Computed values

Crystal & Space group & Case & Functional & Result & experimental value \\
\hline
HgTeSe2 & C2/m & sheet, 2 layers & LDA & electron affinity 4.44 eV & - \\
Ca$_2$Au$_3$Sn$_2$ & C2/m & $\mathrm{V_{Ca}}^{0}$ (next to 7 Au, 1 Ca and 6 Sn), 42-atom cell & r²SCAN & mean outward shift of the defect site's first shell of neighbours -0.089 Å; largest shift of a host atom 0.941 Å & - \\
ferroelectric lithium metatantalate & R3c & $\mathrm{As_{Li}}$, 1 in 8 & HSEsol & theoretical widest gap near the Fermi level 2.258 eV; theoretical gap between filled and empty levels 1.840 eV & undoped LiTaO3 (R3c): band gap 4.7 eV \\
calcium nitride fluoride (Ca$_2$NF) & Fd$\bar{3}$m & (001) facet, 7.4 Å film & PBEsol & theoretical band gap 1.35 eV & - \\
Rb$_2$RuI$_6$ (111) surface & Fm$\bar{3}$m & 12.7 Å film & WC & work function 5.24 eV & - \\
Mg$_3$Ga & P$\bar{6}$m2 & $\mathrm{Mg_{i}}^{0}$, 48-atom cell & MS0 & density of states within about 0.4 eV of the Fermi level 0.376 states/eV per atom & - \\
Rh$_2$InP & Pmmn & - & PBEsol & density of states within about 0.2 eV of the Fermi level 0.293 states/eV per atom; shear modulus (Hill average) 69.87 GPa; Young's modulus (Hill average) 183.4 GPa; Poisson's ratio (Hill average) 0.312; longitudinal speed of sound in a polycrystal 5.311 km/s; transverse speed of sound in a polycrystal 2.774 km/s & - \\
Fe$_5$Co$_3$PdNi (110) surface & P4mm & 7.6 Å film & vdW-DF & theoretical band gap 0.00 eV & - \\